Computed values

formula & symmetry & system & method & remark & result & experimental value \\
\hline
O4TiV & Pnc2 & - & DFT (r2SCAN) & - & density of states within about 0.4 eV of the Fermi energy 0.249 states/eV per atom; spin polarization near EF 99.72 %; maximum atom-resolved spin moment 0.874 μ_B & - \\
Mo5Ge3C & P63/mcm & Pb substituting for Mo (8-fold site), 1 in 20 & DFT-LDA & - & density of states within about 0.4 eV of the Fermi energy 0.722 states/eV per atom & - \\
Ti2NbZn & P4/mmm & V substituting for Nb, 1 in 8 & DFT (r2SCAN) & - & density of states within about 0.4 eV of the Fermi energy 0.977 states/eV per atom & - \\
Al2Ga2Pd3Sr2Zn & I212121 & - & hybrid DFT (HSE06) & - & density of states within about 0.4 eV of the Fermi energy 0.446 states/eV per atom; ΔH_mix relative to Sr2Pd3ZnGa4 (P-4m2) and Sr2Pd3ZnAl4 (P-4m2) 0.058 meV atom⁻¹ & - \\
AlCrMn2 & P4/mmm & gallium substitutional on aluminum, dopant: Ga, 25% & WC & doubtful & density of states within about 0.4 eV of the Fermi energy 1.219 states/eV per atom; spin polarization near EF -27.28 %; total magnetic moment per cell 12.72 μ_B; maximum atom-resolved spin moment 2.852 μ_B & - \\
γ-AlTi & P4/mmm & indium substitutional on titanium, 1 out of 16 & HSE12+SOC & - & density of states within about 0.4 eV of the Fermi energy 0.482 states/eV per atom & - \\
Cu2Ge2U & I4/mmm & yttrium substitutional on uranium, 1 out of 5 & DFT-LDA & - & density of states within about 0.4 eV of the Fermi energy 1.255 states/eV per atom; spin polarization near EF 70.46 %; total magnetic moment per cell 9.884 μ_B; maximum atom-resolved spin moment 2.088 μ_B & - \\
AlCu2Ti & Fm-3m & gallium substitutional on titanium, dopant: Ga, 25% & SCAN & - & density of states within about 0.4 eV of the Fermi energy 0.394 states/eV per atom & - \\
Fe15Pd & Pm-3m & neutral iron monovacancy (site 1 of 4), supercell of 32 atoms & N12 & - & density of states within about 0.4 eV of the Fermi energy 1.015 states/eV per atom; spin polarization near EF -17.05 %; total magnetic moment per cell 73.05 μ_B; maximum atom-resolved spin moment 2.613 μ_B & - \\
Hf6N7Ti & R-3m & - & DFT (PBEsol) & - & density of states within about 0.4 eV of the Fermi energy 0.316 states/eV per atom & - \\
Fe6CoNi5 & P4/mmm & Ru substituting for Co, 1 in 4 & DFT (PBEsol) & - & density of states within about 0.4 eV of the Fermi energy 0.994 states/eV per atom; spin polarization near EF -11.29 %; total magnetic moment per cell 74.79 μ_B; maximum atom-resolved spin moment 2.598 μ_B & - \\
NbTi2C3 & P-3m1 & - & hybrid DFT (HSE06) & - & density of states within about 0.4 eV of the Fermi energy 0.210 states/eV per atom & - \\
BiTi6Zn & Pm-3 & - & hybrid DFT (HSE06) & - & density of states within about 0.4 eV of the Fermi energy 1.033 states/eV per atom & - \\
Pd5SbTi & P4/mmm & - & DFT (PBEsol) & - & density of states within about 0.4 eV of the Fermi energy 0.657 states/eV per atom & - \\
NTi3Zn3 & Fd-3m & - & DFT-LDA & - & density of states within about 0.4 eV of the Fermi energy 0.717 states/eV per atom & - \\
CoHfIrSc & F-43m & - & optPBE-vdW & - & density of states within about 0.4 eV of the Fermi energy 0.609 states/eV per atom; spin polarization near EF 9.07 %; maximum atom-resolved spin moment 1.042 μ_B & - \\
Al4CuNi3Rh4 & Amm2 & - & vdW-DF & - & density of states within about 0.4 eV of the Fermi energy 0.658 states/eV per atom & - \\
B2Nb3 & P4/mbm & scandium substitutional on niobium (6-fold site), 1 out of 18 & r2SCAN+SOC & - & density of states within about 0.4 eV of the Fermi energy 0.352 states/eV per atom & - \\
CN4Sc5 & I4/m & - & TM & - & density of states within about 0.4 eV of the Fermi energy 0.292 states/eV per atom & - \\
N8Sc3Ti5 & R-3m & oxygen substitutional on nitrogen (next to 3 Sc and 3 Ti), dopant: O, 6.25% & DFT-LDA & - & density of states within about 0.4 eV of the Fermi energy 0.374 states/eV per atom & - \\
ordered Ta0.375Nb0.625 & Im-3m & - & DFT-LDA & - & density of states within about 0.4 eV of the Fermi energy 1.426 states/eV per atom & - \\
Ag2Cu7 & C2/m & neutral copper monovacancy (next to 4 Ag and 7 Cu), supercell of 27 atoms & r2SCAN+rVV10 & - & density of states within about 0.4 eV of the Fermi energy 0.288 states/eV per atom & - \\
CHf2Tl & P63/mmc & sulfur substitutional on carbon, dopant: S, 25% & DFT-LDA & - & density of states within about 0.4 eV of the Fermi energy 0.380 states/eV per atom & - \\
InY4Zn3 & R-3m & lead substitutional on indium, 1 out of 4 & DFT (PBEsol) & - & density of states within about 0.4 eV of the Fermi energy 0.790 states/eV per atom & - \\
Mn5Si3-type Zr5Si3 & P63/mcm & - & DFT (PBEsol) & - & density of states within about 0.4 eV of the Fermi energy 0.506 states/eV per atom & - \\
CaPt3PdB & P6/mmm & Au substituting for Pd, 1 in 6 & r2SCAN+SOC & - & density of states within about 0.4 eV of the Fermi energy 0.398 states/eV per atom & - \\
Al8Cr4La & C2/m & silicon substitutional on aluminum (14-fold site), 1 out of 16 & DFT (PBEsol) & - & density of states within about 0.4 eV of the Fermi energy 0.789 states/eV per atom; spin polarization near EF -4.33 % & - \\
B2 MnPd & Pm-3m & - & MS-B86bl & - & density of states within about 0.4 eV of the Fermi energy 0.509 states/eV per atom; maximum atom-resolved spin moment 4.133 μ_B & MnPd (CuAuI type, P4/mmm): ordered moment 4.4 μB (for Mn, 298 K, neutron diffraction) \\
ordered Zr0.5Ti0.5Se2 & P2/m & tungsten substitutional on zirconium, 1 out of 4 & rev-vdW-DF2 & - & density of states within about 0.4 eV of the Fermi energy 0.435 states/eV per atom & - \\
AgIr3Sn4Sr2 & P-4m2 & neutral iridium-on-tin antisite (site 2 of 3), supercell of 30 atoms & r2SCAN+SOC & - & density of states within about 0.4 eV of the Fermi energy 0.631 states/eV per atom & - \\
AlIr5 & Cmmm & platinum substitutional on iridium (site 1 of 3), 1 out of 30 & DFT-LDA & - & density of states within about 0.4 eV of the Fermi energy 0.872 states/eV per atom & - \\
Ag7Al3 & P-1 & tin substitutional on aluminum (next to 12 Ag), 1 out of 9 & vdW-DF2 & doubtful & density of states within about 0.4 eV of the Fermi energy 0.277 states/eV per atom & - \\